Computed values

SrTiF6 (R-3m) (on the lattice of SrCrF6) was studied in r2SCAN, where its elastic stiffness constant C33 equals 175.8 GPa, its elastic stiffness constant C44 equals 26.36 GPa, its polycrystalline Poisson's ratio ν (Hill average) equals 0.333, its longitudinal wave velocity of the polycrystalline aggregate equals 5.467 km s⁻¹, its polycrystalline transverse sound velocity equals 2.737 km s⁻¹ and its Debye temperature ΘD from the average sound velocity equals 394.3 K. Within rev-vdW-DF2, VTe2 (P-6m2) is found to have a net spin moment of 0.30 μB per atom.